Calculated properties

transition state for the gas-phase ligand-exchange reaction SiH3N(CH3)2 + SiCl4 → SiH2ClN(CH3)2 + SiHCl3, singlet-state reaction; ωB97X-D3(BJ); Si-H distance (breaking bond) 1.73 Å; bond order (Mayer) of the Si–H bond undergoing cleavage 0.36; Si-Cl distance (breaking bond) 2.20 Å; bond order (Mayer) of the Si–Cl bond undergoing cleavage 0.80; r_Si–Cl (forming bond) 2.37 Å; MBO of the forming Si–Cl bond 0.55
Si at the coincidence interface of Rh(111) with Si-terminated 3C-SiC(111), one solute atom per 0.75 nm², with SiC strained 0.7% and 0.7% to fit a 4:3 surface-cell match at 30° rotation; r2SCAN (remark: this method missed its lab check; an idealized interface, with no sites tried inside the SiC; the conductor would break within itself first; includes a transfer of charge that parted faces wouldn't have); Rice-Wang change in work of separation per solute atom, solute on the SiC fracture surface (negative if embrittling) 0.56 eV; solute-induced change in the work of separation per unit area, with the solute left on the SiC fracture surface 0.12 J/m2
amorphous In-Ga-Zn oxide (In:Ga:Zn = 2:2:1), O atom (bonded to 1 In, 1 Ga and 1 Zn; 2.95 Å from the defect) at interstitial H (charge -1; as a hydroxyl; nearest metals Zn at 2.2 Å, In at 2.5 Å, In at 2.6 Å, Ga at 2.7 Å and Zn at 2.7 Å); r2SCAN (remark: such values missed their lab check; a learned potential made the glass; metals trap two of the electrons, and in HSE06 such forms are almost never as stable as charge +1; includes a lasting rearrangement of the glass); C_Q(¹⁷O) 4.40 MHz; EFG tensor asymmetry 0.10
Si(111), with one H on each top Si atom, etch step (*Si)3Si• + BCl3(g) → (*Si)3SiCl + BCl2(g) (the dangling bond taking Cl from BCl3), 1.15 nm² cell; HSE06-D3(BJ)//r2SCAN+rVV10 with a ωB97M-V cluster correction (remark: r2SCAN+rVV10 missed its lab check on barriers; semilocal DFT tends to lower or remove radicals' barriers); saddle-point energy relative to the separated-reactant asymptote 0.83 eV; backward activation energy Ea,b (adsorbed products as reference) 0.25 eV
a-InGaZnO4, O atom (bonded to 2 In and 1 Ga; 3.16 Å from the defect) at an O vacancy (charge +2; the missing O was bonded to 2 In, 1 Ga and 1 Zn; nearest metals In at 2.3 Å, In at 2.3 Å, Zn at 2.5 Å, Ga at 2.9 Å and Ga at 3.2 Å); r2SCAN (remark: such values missed their lab check; a learned potential made the glass); C_Q(¹⁷O) 5.18 MHz; EFG tensor asymmetry 0.43
monoclinic (P21/c) HfO2 with La on 3.12% of the cation sites, Sc on 3.12% of the cation sites and compensating vacancies on 1.56% of the O sites, stress-free, one quasi-random Hf30LaScO63 cell; r2SCAN+rVV10 (remark: not checked against measurements); calculated electronic band gap (counting any defect levels) 4.00 eV
michenerite (PdBiTe), at the r2SCAN equilibrium geometry; r2SCAN + SOC (remark: without dispersion, so weakly bound layers or chains may lie too far apart); Fermi velocity averaged over the Fermi surface 4.62 ×10⁵ m/s
an isolated pair of neutral H and Au atoms, lowest electronic state found, classical scattering by the repulsive part of the potential, by centre-of-mass energy; scalar-relativistic Hartree-Fock (remark: not checked against measurements); transport cross-section σtr at E = 100 eV 1.18 Å²; transport cross-section σtr at E = 300 eV 0.599 Å²; transport cross-section σtr at E = 1000 eV 0.235 Å²; transport cross-section σtr at E = 3000 eV 0.0867 Å²
bixbyite In2O3, nearest-neighbor Ge_In–N_O pair, charge +1, spin 1/2, on the In site with 6 O at a mean 2.18 Å, about C1 symmetry, nucleus: In with 5 O at 2.13 to 2.32 Å and 1 N at 2.25 Å, 2.25 Å from the atom with the most spin; DD-PBE0 on HSE06 geometries (remark: this charge is never the stable one; the isotropic part lacks core polarization); ¹¹⁵In isotropic hyperfine constant -145 MHz; anisotropic ¹¹⁵In hyperfine interaction constant b (A∥ = a + 2b) -3.35 MHz
the gas-phase dissociative electron attachment e⁻ + SnF3 → SnF2⁻ + F; PBE0-D3(BJ)//ωB97X-D3(BJ) (remark: not checked against measurements); reaction threshold energy from thermochemistry at 0 K 1.44 eV
near-interface O vacancy in SiO2/Si(001), 0.2 Å into the Si from interface 2, at a site bonded to 2 Si; HSE06 (remark: one site in one model; one charge is only metastable; this method missed its lab check; includes rebonding); vertical charge transition level above the Si VBM (charge +1 → 0) 0.66 eV; Franck-Condon relaxation energy in charge state 0 after the vertical transition from +1 1.78 eV; configuration coordinate displacement ΔQ for the +1/0 transition 9.9 amu^½ Å
fluorinated α-phase Al2O3(0001) with 15.3 F per square nanometre, ligand transfer F* + SiCl4 → Cl* + SiFCl3, which hands Cl to a top Al atom (originally bonded to 3 O and 3 F; already with 1 Cl in place of as many F), 1.37 nm² surface cell; ωB97M-V//r2SCAN+rVV10 (remark: not checked against measurements; a surface atom is also pulled from its site; the product has a lower form); reaction energy ΔE = E(separated products) − E(separated reactants) 1.93 eV; energy of the desorbed gaseous product relative to its adsorbed state 0.45 eV